clean Ir(111) surface, surface Ir atom (bonded to 9 Ir, and to C of the adsorbate; 0.1 Å above the adsorbate-free surface's top heavy atom; one of 2 alike) beside reacted InMe3 (split into CH3In (on Ir) and 2 × CH3 (on Ir)), coverage 0.98 × 10¹⁴ cm⁻²
functional: r2SCAN ΔSCF on r2SCAN+rVV10 geometries
remark: its lab check passed, but had no case like this; other products may be lower
BE(Ir 4f7/2) relative to the Fermi edge with single-line experimental calibration: 60.50 eV
Ir 4f7/2 BE shift from the substrate signal: -0.31 eV
initial-state component of the Ir 4f7/2 binding energy shift with respect to the substrate line: -0.42 eV
final-state term of ΔE<sub>B</sub>(Ir 4f7/2) relative to the substrate peak: 0.11 eV